Computed values

[GGA-PBEsol] Ba2MgPd (R3m): DOS near EF (about ±0.2 eV) = 0.695 states/eV per atom, average Fermi velocity = 3.315 10⁵ m/s, VRH shear modulus G = 4.98 GPa, Hill-averaged Young's modulus = 13.59 GPa, elastic stiffness coefficient c11 = 31.64 GPa, elastic stiffness coefficient c12 = 23.95 GPa